Computed values

| compound | space group | theory | remark | result | experiment |
|---|---|---|---|---|---|
| Si3AsP2Cl3 | P31m | r2SCAN+rVV10 | - | hole effective mass in the heaviest direction 0.86 m0; vertical energy spacing from the valence band edge to the next band below 0.11 eV; minimum CB to CB+1 separation ΔE_min around the CBM 0.37 eV; smallest energy separation to the next band among states near the valence band maximum 0.00 eV; limited electron density-of-states effective mass 1.94 m0 | - |
| CuAgI2 | I-42d | r2SCAN+rVV10 | - | hole effective mass in the heaviest direction 0.96 m0; vertical energy spacing from the valence band edge to the next band below 0.02 eV; minimum CB to CB+1 separation ΔE_min around the CBM 1.51 eV; smallest energy separation to the next band among states near the valence band maximum 0.00 eV | - |
| dicalcium stannate (Ca2SnO4) | Pbam | r2SCAN | - | hole effective mass in the heaviest direction 4.145 m0; vertical energy spacing from the valence band edge to the next band below 0.05 eV | - |
| GaSeBr | P3m1 | r2SCAN+rVV10 | - | hole effective mass in the heaviest direction 4.78 m0; vertical energy spacing from the valence band edge to the next band below 0.00 eV; minimum CB to CB+1 separation ΔE_min around the CBM 3.41 eV; smallest energy separation to the next band among states near the valence band maximum 0.00 eV; mean in-plane effective mass of electrons m_e* 0.16 m0 | - |
| magnesium indium telluride (MgIn2Te4) | I-42m | r2SCAN+rVV10 | - | hole effective mass in the heaviest direction 0.69 m0; vertical energy spacing from the valence band edge to the next band below 0.00 eV; minimum CB to CB+1 separation ΔE_min around the CBM 1.21 eV; smallest energy separation to the next band among states near the valence band maximum 0.00 eV | - |
| NbNa5O5 | C2/c | r2SCAN | - | hole effective mass in the heaviest direction 40.12 m0; vertical energy spacing from the valence band edge to the next band below 0.12 eV; minimum CB to CB+1 separation ΔE_min around the CBM 0.75 eV; smallest energy separation to the next band among states near the valence band maximum 0.00 eV; abs(E_c↑ − E_c↓) 0.00 eV; abs(E_v↑ − E_v↓) 0.00 eV | - |
| Sr2BiVO6 | Cmc21 | r2SCAN | - | hole effective mass in the heaviest direction 32.83 m0; vertical energy spacing from the valence band edge to the next band below 0.58 eV; minimum CB to CB+1 separation ΔE_min around the CBM 0.00 eV; smallest energy separation to the next band among states near the valence band maximum 0.49 eV; abs(E_c↑ − E_c↓) 0.00 eV; abs(E_v↑ − E_v↓) 0.00 eV | - |
| Nb2S4IBr3 | Cm | r2SCAN+rVV10 | or more | hole effective mass in the heaviest direction 50 m0 | - |
| Cr2Se2IBr | Ama2 | r2SCAN+rVV10 | - | hole effective mass in the heaviest direction 8.78 m0; vertical energy spacing from the valence band edge to the next band below 0.46 eV; minimum CB to CB+1 separation ΔE_min around the CBM 0.08 eV; smallest energy separation to the next band among states near the valence band maximum 0.14 eV | - |
| anhydrous lithium hydroxide (LiOH) | P4/nmm | r2SCAN | - | hole effective mass in the heaviest direction 4.18 m0; vertical energy spacing from the valence band edge to the next band below 0.00 eV; minimum CB to CB+1 separation ΔE_min around the CBM 2.36 eV; smallest energy separation to the next band among states near the valence band maximum 0.00 eV | - |
| HgCsCl3 | P3_221 | r2SCAN+rVV10 | - | hole effective mass in the heaviest direction 1.13 m0; vertical energy spacing from the valence band edge to the next band below 0.70 eV; minimum CB to CB+1 separation ΔE_min around the CBM 1.91 eV; smallest energy separation to the next band among states near the valence band maximum 0.46 eV; maximum electron or hole effective mass over all directions 1.13 m0; larger of the electron and hole density-of-states effective masses 1.96 m0 | - |
| Mn2SrP2 | P-3m1 | r2SCAN+rVV10 | - | hole effective mass in the heaviest direction 1.71 m0; vertical energy spacing from the valence band edge to the next band below 0.00 eV; minimum CB to CB+1 separation ΔE_min around the CBM 1.07 eV; smallest energy separation to the next band among states near the valence band maximum 0.00 eV; abs(E_c↑ − E_c↓) 0.00 eV; abs(E_v↑ − E_v↓) 0.00 eV | - |
| tetragonal thallium monoselenide | I4/mcm | r2SCAN | - | hole effective mass in the heaviest direction 1.15 m0; vertical energy spacing from the valence band edge to the next band below 0.95 eV; minimum CB to CB+1 separation ΔE_min around the CBM 1.31 eV; smallest energy separation to the next band among states near the valence band maximum 0.85 eV; abs(E_c↑ − E_c↓) 0.00 eV; abs(E_v↑ − E_v↓) 0.00 eV | hole mass = 0.6 m_e (tetragonal, density-of-states) |
| ScSbSi2Te6 | R3 | r2SCAN | - | hole effective mass in the heaviest direction 1.14 m0; vertical energy spacing from the valence band edge to the next band below 0.65 eV; minimum CB to CB+1 separation ΔE_min around the CBM 0.32 eV; smallest energy separation to the next band among states near the valence band maximum 0.39 eV; conduction-band complexity factor from r2SCAN 6.2 | - |
| Ruddlesden-Popper distrontium titanate | - | a calculation of effective masses (r2SCAN on HSE06's structure, without spin-orbit coupling) | - | hole effective mass in the heaviest direction 2.71 m0; vertical energy spacing from the valence band edge to the next band below 0.20 eV; minimum CB to CB+1 separation ΔE_min around the CBM 0.78 eV; smallest energy separation to the next band among states near the valence band maximum 0.12 eV | - |
| ZrIn2S4Cl2 | P-3m1 | a calculation of effective masses (r2SCAN on HSE06+D3's structure, without spin-orbit coupling) | - | hole effective mass in the heaviest direction 1.89 m0; vertical energy spacing from the valence band edge to the next band below 0.36 eV; minimum CB to CB+1 separation ΔE_min around the CBM 1.18 eV; smallest energy separation to the next band among states near the valence band maximum 0.00 eV; abs(E_c↑ − E_c↓) 0.00 eV; abs(E_v↑ − E_v↓) 0.00 eV | - |
| Mg2AsI | R-3m | r2SCAN+rVV10 | - | hole effective mass in the heaviest direction 2.01 m0; vertical energy spacing from the valence band edge to the next band below 0.00 eV; limited electron density-of-states effective mass 1.94 m0 | - |
| iron tetraphosphide (FeP4) | P2_1/c | PBE | - | hole effective mass in the heaviest direction 1.27 m0; density of states effective mass of holes m_dh 1.57 m0; vertical energy spacing from the valence band edge to the next band below 0.04 eV; smallest energy separation to the next band among states near the valence band maximum 0.00 eV; electron Fermi surface complexity factor 2.7 | - |
| γ-cuprous iodide | F-43m | r2SCAN+rVV10 | - | hole effective mass in the heaviest direction 0.79 m0; vertical energy spacing from the valence band edge to the next band below 0.00 eV; minimum CB to CB+1 separation ΔE_min around the CBM 3.34 eV; smallest energy separation to the next band among states near the valence band maximum 0.00 eV; max(⟨m_e*⟩, ⟨m_h*⟩) 0.79 m0 | hole mass = 1.4 m_e (γ) |
| LiSi2P3 | Cc | r2SCAN | - | hole effective mass in the heaviest direction 2.80 m0; vertical energy spacing from the valence band edge to the next band below 0.27 eV; minimum CB to CB+1 separation ΔE_min around the CBM 1.00 eV; smallest energy separation to the next band among states near the valence band maximum 0.18 eV; abs(E_c↑ − E_c↓) 0.00 eV; abs(E_v↑ − E_v↓) 0.00 eV | - |
| double perovskite AgCs2AsCl6 | - | r2SCAN | - | hole effective mass in the heaviest direction 0.487 m0; vertical energy spacing from the valence band edge to the next band below 1.07 eV; maximum electron or hole effective mass over all directions 0.49 m0; larger of the electron and hole density-of-states effective masses 1.32 m0 | - |
| Ga4Al2O9 | C2/m | r2SCAN | - | hole effective mass in the heaviest direction 7.68 m0; vertical energy spacing from the valence band edge to the next band below 0.46 eV; minimum CB to CB+1 separation ΔE_min around the CBM 2.51 eV; smallest energy separation to the next band among states near the valence band maximum 0.06 eV; abs(E_c↑ − E_c↓) 0.00 eV; abs(E_v↑ − E_v↓) 0.00 eV | - |
| Ag2PtBr6 | R-3 | r2SCAN+rVV10 | - | hole effective mass in the heaviest direction 5.33 m0; vertical energy spacing from the valence band edge to the next band below 0.02 eV; minimum CB to CB+1 separation ΔE_min around the CBM 0.18 eV; smallest energy separation to the next band among states near the valence band maximum 0.00 eV; maximum electron or hole effective mass over all directions 5.33 m0; larger of the electron and hole density-of-states effective masses 7.96 m0 | - |
| NaGe2H3O | R-3m | r2SCAN+rVV10 | or more | hole effective mass in the heaviest direction 50 m0 | - |
| half-Heusler SnPdZr | - | r2SCAN | - | hole effective mass in the heaviest direction 0.76 m0; density of states effective mass of holes m_dh 2.58 m0; vertical energy spacing from the valence band edge to the next band below 0.00 eV; smallest energy separation to the next band among states near the valence band maximum 0.00 eV | - |
| YAgS2 | Fd-3m | r2SCAN | - | hole effective mass in the heaviest direction 0.68 m0; vertical energy spacing from the valence band edge to the next band below 0.00 eV; valence-band complexity factor 12.5 | - |
| CaLi4N2 | I4_1/amd | r2SCAN | or more | hole effective mass in the heaviest direction 50 m0 | - |
| TaInO3 | R-3 | r2SCAN+rVV10 | - | hole effective mass in the heaviest direction 0.81 m0; vertical energy spacing from the valence band edge to the next band below 3.00 eV; minimum CB to CB+1 separation ΔE_min around the CBM 0.27 eV; smallest energy separation to the next band among states near the valence band maximum 3.00 eV; mean in-plane effective mass of holes m_h* 0.34 m0 | - |
| Mn3MgS4 | Pm-3m | r2SCAN | - | hole effective mass in the heaviest direction 0.55 m0; vertical energy spacing from the valence band edge to the next band below 0.00 eV; minimum CB to CB+1 separation ΔE_min around the CBM 0.00 eV; smallest energy separation to the next band among states near the valence band maximum 0.00 eV | - |
| Zn5Se4I2 | P-4m2 | r2SCAN | - | hole effective mass in the heaviest direction 7.17 m0; vertical energy spacing from the valence band edge to the next band below 0.00 eV; minimum CB to CB+1 separation ΔE_min around the CBM 1.04 eV; smallest energy separation to the next band among states near the valence band maximum 0.00 eV; r2SCAN mean in-plane electron effective mass m_e* 0.18 m0 | - |
| LuAsO4 | I41/a | r2SCAN | - | hole effective mass in the heaviest direction 10.23 m0; vertical energy spacing from the valence band edge to the next band below 0.00 eV; minimum CB to CB+1 separation ΔE_min around the CBM 1.97 eV; smallest energy separation to the next band among states near the valence band maximum 0.00 eV; abs(E_c↑ − E_c↓) 0.00 eV; abs(E_v↑ − E_v↓) 0.00 eV | - |
| zinc phosphorus triselenide (Zn2P2Se6) | P-1 | r2SCAN | - | hole effective mass in the heaviest direction 2.34 m0; vertical energy spacing from the valence band edge to the next band below 0.51 eV; minimum CB to CB+1 separation ΔE_min around the CBM 0.13 eV; smallest energy separation to the next band among states near the valence band maximum 0.28 eV; average in-plane hole effective mass (r2SCAN) 1.08 m0 | - |